Computed values

Formula, Symmetry, Case, Method, Remark, Lowest optical-branch frequency at the BZ center (negative for an imaginary mode) [cm⁻¹]
MgCd2SeSTe, Cm, "+3% biaxial strain in the (001) plane, other dimensions held", PET-OMat-S+D3(BJ) (machine-learned potential), -, 45.61
BaSrCrTaO6, "F-43m, no. 216", -, GGA-PBEsol, not the ground state, 75.01
CsRb3K2As2, P3m1, -1% uniaxial strain along [0001], GGA-PBEsol, -, 37.73
TiW2Co, "Imm2, no. 44", -, r²SCAN, -, 142.9